When SrPb4Se5 (I4/m) (temperature: 600, bands: hse06, carriers: electrons, doping: 19) is calculated with phonons at Γ and the response to a field (r2SCAN+rVV10), the static dielectric constant used in AMSET is 92.2 and the polar phonon effective energy ħω_eff is 18 meV.
We ran r2SCAN+rVV10 on a (110)-oriented surface of ZnIn₃N₄ (P4̄3m) and found that its E_surf is 1.61 J m⁻².
When Rb₂ZnGeTe₄ (C2/c) is calculated with r2SCAN+rVV10, the D_calc is 4.62 g cm⁻³, the energy above the convex hull of competing phases is 14 meV atom⁻¹ and the cohesive energy is 2.89 eV/atom.
When Ba₂Sr₂Al₂TaNbO₁₂ (Pmmm) is calculated with HSE06, the D_calc is 6.62 g cm⁻³ and the energy above the convex hull of competing phases is 22 meV atom⁻¹.
We ran r2SCAN+U on CuO (P4₂/m) and found that its bulk modulus B is 179 GPa.
When Na₂CaMg₃Al₂S₈ (P1) is calculated with DD-r2SCANH, the calculated band gap is 5.68 eV.
When AuPo₂Te₃ (Cmcm) is calculated with LDA, the modulus of elasticity in shear is 15 GPa and the elastic modulus (E) is 41 GPa.
When Lu₃Se₂S₂ (Cmmm) is calculated with r2SCAN+rVV10, the D_calc is 7.68 g cm⁻³, the energy above the convex hull of competing phases is 7 meV atom⁻¹, the cohesive energy is 5.78 eV/atom and the density of states at the Fermi energy is 0.21 per eV per atom.
We ran r2SCAN on Rb₉In₄As₇ (P1̄) and found that its bulk modulus B is 18 GPa.
We ran r2SCAN on LiTaW₂ON₄ (P6̄c2) and found that its E_form is -1.27 eV/atom.
When MoO3 (Pc) is calculated with r2SCAN+U, at 0 K, by one route, the spontaneous polarization Ps is 61.9 μC cm⁻².
When Gd2CrN2 (I4/mmm) is calculated with r2SCAN, the D_calc is 8.26 g cm⁻³, the cohesive energy is 5.53 eV/atom and the density of states at the Fermi energy is 0.249 per eV per atom.
When BaPt₃Si (P4mm) is calculated with PBEsol, the modulus of elasticity in shear is 55 GPa and the elastic modulus (E) is 145 GPa.
When K₂Te₂ (Pbam) is calculated with HSE06, the calculated band gap is 1.47 eV.
We ran r2SCAN+rVV10 on LiBiTe₂ (I4₁/amd) and found that its E_form is -0.56 eV/atom.
When NaCl-type MgTe is calculated with HSE06 (remark: without LO-TO splitting), the top zone-centre optical mode is 143 cm-1. Measurements on MgTe (phase not stated) find a zone-centre TO phonon of 235 cm⁻¹ (300 K, Raman spectroscopy).